First-principles data

Hf₆C (space group R-3) by r2SCAN → formation energy -0.28 eV/atom
Li3CuF6 (space group R-3) by r2SCAN → formation energy -2.59 eV/atom
Ca2Al2O5 (space group Ima2) by r2SCAN+rVV10 → formation energy -3.36 eV/atom; vs experiment: Ca2Al2O5 (phase not stated): formation enthalpy = -707 kcal/mol, or -3.41 eV/atom (298 K)
NaSc₃(H₂PO₃)₆(HPO₃)₂ (space group P-1) by r2SCAN+rVV10 → formation energy -2.00 eV/atom
HgBeSe₂ (space group I-42d) by HSE06 → formation energy -0.60 eV/atom
CeOs₂Si₂ (space group I4/mmm), NSP calculation by r2SCAN → formation energy -0.76 eV/atom
RhPdSn (space group Pnma) by r2SCAN → formation energy -0.46 eV/atom
KNa₈In₄ (space group I4/mmm) by r2SCAN → formation energy -0.14 eV/atom
Ti3Al2O (space group P4132) by r2SCAN → formation energy -1.28 eV/atom
Be₂SnSiSb₄ (space group I-4) by r2SCAN → formation energy 0.01 eV/atom
CrB-type YGe (space group Cmcm) by r2SCAN → formation energy -0.98 eV/atom
Cu4SnGe (space group P-6m2) by r2SCAN → formation energy 0.21 eV/atom
Tb₂RhAl₃ (space group R-3m) by r2SCAN → formation energy -0.77 eV/atom
hexagonal YGaO₃ (space group P6₃cm) by r2SCAN+rVV10 → formation energy -3.05 eV/atom
Li₂Sn₂Se₃ (space group C2/m) by r2SCAN+rVV10 → formation energy -0.83 eV/atom
HfMn₃ (space group P3m1) by r2SCAN → formation energy -0.11 eV/atom
Th₃UN₆ (space group R-3) by r2SCAN → formation energy -1.83 eV/atom
AgCd₂GaTe₄ (space group I-42m) by HSE06+D3 → formation energy -0.38 eV/atom
ZnInGeAs₃ (space group Cm) by r2SCAN+rVV10 → formation energy -0.24 eV/atom
Zn₂Ge₃O₈ (space group P4₃32) by r2SCAN0 → formation energy -1.83 eV/atom
Pt2S3 (space group R-3m) by r2SCAN+D4 → formation energy -0.40 eV/atom
Mg2V3O8 (space group C2/m) by r2SCAN+U → formation energy -2.64 eV/atom
CsCuCdS2 (space group I-4m2) by HSE06 → formation energy -0.81 eV/atom
spinel zinc gallate by r2SCAN+rVV10 → formation energy -2.07 eV/atom